| crystal | system | theory | remark | E_surf (mean of both faces, relative to the crystal and free H2O at 0 K) [J/m²] | ΔE vs. bulk m-phase (P21/c) and free H2O at 0 K [meV per cation] | polymorph energy of the bulk from which the slab was cut, measured from the monoclinic (P21/c) bulk [meV per cation] |
|---|---|---|---|---|---|---|
| unsupported (011) nanosheet comprising 12 cationic layers of orthorhombic Pca21-Hf0.5Zr0.5O2 | polar axis along c, alternating Hf and Zr planes, 1 OH⁻ adsorbed on the positive surface and 1 H⁺ on the negative surface per 37 Å² cell | r2SCAN on r2SCAN+rVV10 geometries | not checked against measurements | 1.18 | 284.1 | 54.6 |